With r2SCAN+rVV10, we obtain for WB(110) with a Sb(0001) overlayer a work of separation of 1.05 J/m², a work of adhesion (at most twice the metal's surface energy) of 0.60 J/m², a contact angle of 0 degrees and a spacing of 2.29 Å.